formula & symmetry & functional & permittivity at 633 nm (ε1) & permittivity at 633 nm (ε2) \\
\hline
cubic NiFeTi₂ & #225 & r2SCAN meta-GGA & 4.0 & 22 \\